DFT results

At the HSE level, a silicon-on-hafnium substitution neighboring a titanium-on-hafnium substitution (SiHf–TiHf) in baddeleyite-type hafnium dioxide (charge -1, spin 1/2, about C1 symmetry, nucleus: O with 1 Si at 1.65 Å, 1 Ti at 2.02 Å and 1 Hf at 2.08 Å, 2.02 Å from the atom with the most spin) shows a principal ¹⁷O hyperfine value (smallest in size) of 0.36 MHz, a principal ¹⁷O hyperfine value (middle in size) of 3.68 MHz, a principal ¹⁷O hyperfine value (largest in size) of 4.08 MHz and a core-polarization part of the isotropic ¹⁷O hyperfine coupling of -0.34 MHz.

According to HSE, Hf on Al's site next to Si on Al's site in alpha-Al2O3 in R-3c (charge +1, spin 1/2, about C3 symmetry, nucleus: O with 1 Si at 1.68 Å and 3 Al at 1.91 to 2.10 Å, 1.68 Å from the atom with the most spin, mean of 3 alike) (remark: this charge is never the stable one) has a principal ¹⁷O hyperfine value (smallest in size) of -23.5 MHz, a principal ¹⁷O hyperfine value (middle in size) of -23.7 MHz, a principal ¹⁷O hyperfine value (largest in size) of -36.9 MHz and a core-polarization part of the isotropic ¹⁷O hyperfine coupling of 2.68 MHz.

According to HSE, Ga on Hf's site next to W on Hf's site in HfZrO4 in Pc (polar orthorhombic phase, Hf and Zr in alternate (001) planes, charge -2, spin 3/2, about C1 symmetry, nucleus: O with 1 Zr at 2.11 Å, 1 Hf at 2.12 Å and 1 W at 2.12 Å, 2.12 Å from the atom with the most spin) has a principal ¹⁷O hyperfine value (smallest in size) of 1.21 MHz, a principal ¹⁷O hyperfine value (middle in size) of -1.53 MHz, a principal ¹⁷O hyperfine value (largest in size) of 4.55 MHz and a core-polarization part of the isotropic ¹⁷O hyperfine coupling of 1.12 MHz.

At the HSE level, N on O's site next to Ta on Zr's site in monoclinic ZrO2 in P21/c (charge -1, spin 1/2, on the O site with 4 Zr at a mean 2.21 Å, about C1 symmetry, nucleus: O with 1 Ta at 2.13 Å and 3 Zr at 2.19 to 2.28 Å, 2.13 Å from the atom with the most spin) shows a principal ¹⁷O hyperfine value (smallest in size) of 5.41 MHz, a principal ¹⁷O hyperfine value (middle in size) of 6.97 MHz, a principal ¹⁷O hyperfine value (largest in size) of -8.08 MHz and a core-polarization part of the isotropic ¹⁷O hyperfine coupling of 2.16 MHz.